formula  space group  system  method  surface formation energy [J/m²]
Zr8C2N3 (11-1) surface  C2/m, monoclinic  -  DFT (r2SCAN)  2.12
ScSi (211) surface  Pnma, orthorhombic  -  DFT (r2SCAN)  1.42
SrCdBiH  P4/nmm  (101) surface  r2SCAN+rVV10  0.63
Cu3As (210) surface  Pm-3m, cubic  -  DFT (r2SCAN)  0.84
NaNdBr4  P2/c  (110) surface  r2SCAN+rVV10  0.24
SrNi2F6  P-31m  (2-1-12) surface  DFT (r2SCAN)  0.64
NiAs-type VP (10-11) surface  -  -  DFT (r2SCAN)  2.02
MgNi5B2 (101) surface  Immm, orthorhombic  nonmagnetic calculation  DFT (r2SCAN)  2.27